Calculated properties

Calculations on MoS2 (N = 5) in the AbA–CaC–BcB–CbC–BcB stacking order (stacking order: bottom → top, anions: uppercase) with optB86b-vdW (remark: not checked against measurements; this method probably binds layers somewhat too strongly) yield an interlayer adhesion energy per interface of 25.28 meV/Å².

Calculations on AbA-BcB-CbC-AcA-stacked 4-layer WSe2 (stacking order: bottom → top, anions: uppercase) with optB86b-vdW (remark: not checked against measurements; sensitive to the choice of valence shells) yield an interlayer adhesion energy per interface of 25.00 meV/Å².

With optB86b-vdW, we obtain for 1L-WSe2 on 2L-MoSe2 (AbA BaB AcA from the bottom) (sites labeled bottom to top, uppercase for anions and lowercase for cations, strained to the same lattice parameter) (remark: not checked against measurements; sensitive to the choice of valence shells) an interlayer adhesion energy per interface of 25.07 meV/Å².

Calculations on a stack of α-In2Se3 (fourfold side up), α-In2Se3 (fourfold side down) and α-In2Se3 (fourfold side down) (bottom to top) in AcBbA CaAbC BcCaB stacking (stacking order: bottom → top, anions: uppercase) with optB86b-vdW (remark: not checked against measurements; rough, as the gap is nearly or fully closed; sensitive to the choice of valence shells) yield an interlayer adhesion energy per interface of 19.26 meV/Å².

With optB86b-vdW, we obtain for an antiparallel bilayer of WS2 sliding from AbA BaB to AbA CbC stacking (stacking order: bottom → top, anions: uppercase) (remark: not checked against measurements; this method probably binds layers somewhat too strongly) an interlayer binding energy (BE) for the stacking sequence AbA BaB of 25.09 meV/Å², a barrier to interlayer sliding (initial stacking AbA BaB) of 22.38 meV per unit cell, a sliding energy barrier per unit area from AbA BaB stacking of 2.574 meV/Å² and a sliding energy barrier from AbA CbC stacking of 4.66 meV per unit cell.

Calculations on a 6-layer stack of BN in Ab Bc Ca Ab Bc Ab stacking (stacking order: bottom → top, anions: uppercase) with rev-vdW-DF2 (remark: not checked against measurements; this method probably binds layers somewhat too strongly) yield an interlayer adhesion energy per interface of 21.41 meV/Å².